crystal & symmetry & case & method & remark & E_f [eV] \\
\hline
AgCu₈In₃ intermetallic & P3m1 & neutral missing indium atom (next to 12 Cu and 4 In), 36-atom cell, from the pure elements & HSE06 hybrid DFT & doubtful: it includes the strain energy of another functional's geometry & 1.20 \\
ordered AgTe₀.₅S₀.₅ & Cmc2₁ & neutral hydrogen at an interstitial site, 32-atom cell, from the pure elements & DFT-LDA & doubtful: it includes the strain energy of another functional's geometry & 0.02 \\
Sr₃PtPd₈ intermetallic & C2/m & neutral missing strontium atom (16-fold site), 36-atom cell, from the pure elements & MACE-MPA-0 (machine-learned potential) & - & 2.99 \\
CoK₃N₆O₁₂ & Fm3̄ & neutral hydrogen at an interstitial site, 44-atom cell, from the pure elements & OFR2 & doubtful: it includes the strain energy of another functional's geometry & 0.49 \\
ordered MoS₁.₅Te₀.₅ & P3̄m1 & neutral antisite tellurium on the sulfur sublattice (site 2 of 3), 36-atom cell, from the pure elements & rev-vdW-DF2 & - & 1.16 \\
zirconium titanium molybdenum nitride (Zr₂TiMo₃N₆) & P312 & neutral missing molybdenum atom (site 2 of 3), 36-atom cell, from the pure elements & mBEEF & doubtful: it includes the strain energy of another functional's geometry & 2.33 \\
Nb8CN3 & P-3m1 & neutral C vacancy, 48-atom cell, from the pure elements & r2SCAN meta-GGA & - & 3.13 \\
MgSc₄Cu₅ intermetallic & P4/mmm & neutral missing magnesium atom, 40-atom cell, from the pure elements & DFT-LDA & doubtful: it includes the strain energy of another functional's geometry & 2.37 \\
potassium manganese hydride (K₃MnH₅) & I4/mcm & neutral manganese interstitial, 36-atom cell, from the pure elements & AM05 & not the ground state; doubtful: it includes the strain energy of another functional's geometry & 1.87 \\
VTa2NbC4 & I-4m2 & neutral Nb vacancy, 32-atom cell, from the pure elements & PET-OMat-S (machine-learned potential) & - & 4.00 \\
YTaGe & I4/mmm & neutral Ge-on-Ta antisite, 30-atom cell, from the pure elements & WC & doubtful: it includes the strain energy of another functional's geometry & 0.06 \\
strontium cobalt boride (SrCo₃B₂) & P6/mmm & neutral missing strontium atom, 36-atom cell, from the pure elements & HSE06 hybrid DFT & doubtful: it includes the strain energy of another functional's geometry & -0.37 \\
Ca₂PdAu₃In₂ intermetallic & P3m1 & neutral missing gold atom (next to 3 Au, 4 Ca, 3 In and 1 Pd), 32-atom cell, from the pure elements & DFT (PBEsol) & - & 1.07 \\
ordered Ta₀.₇₅Nb₀.₂₅W₂ & P3m1 & neutral missing tungsten atom (site 1 of 8), 36-atom cell, from the pure elements & DFT (PBEsol) & - & 4.19 \\
potassium sodium gold oxide (K₂Na₃AuO₄) & C2/m & neutral missing sodium atom (site 1 of 2), 30-atom cell, from the pure elements & r2SCAN meta-GGA & - & 3.31 \\
rubidium potassium gold phosphide (RbKAuP) & Amm2 & neutral missing gold atom, 32-atom cell, from the pure elements & r2SCAN meta-GGA & - & 1.92 \\